Simulation summary

Task: estimate the r²SCAN+U shifted to the HSE06 gap result for Mn₅Fe₄O₁₂ (P-1, No. 2).
Answer: calculated onset energy in excess of the band gap Eg 0.15 eV, absorption threshold for vertical transitions at α = 10 μm⁻¹ 2.78 eV, linear absorption coefficient (direct transitions, 589 nm) 4.4 per μm and limiting efficiency of a 0.5-micrometre-thick solar cell based on the direct absorption spectrum 21.3 %